Simulation summary

Compound; Symmetry; System; Theory; Result
In2BiSbTe6; -; atomically thin sheet, -1% uniaxial strain along a shortest lattice vector; PBE; "lattice constant a 4.293 Å; lattice constant b 7.500 Å; mean distance to the nearest neighbour 2.991 Å; height between the outermost atoms 7.354 Å; shortest distance from Sb to its first shell of neighbours 2.969 Å; longest distance from Sb to its first shell of neighbours 3.258 Å"
YInN2; P4/nmm; +0.8% uniaxial strain along [110]; PBE; "energy relative to the unstrained cell 0.516 meV/atom; uniaxial stress, positive in tension 1.564 GPa"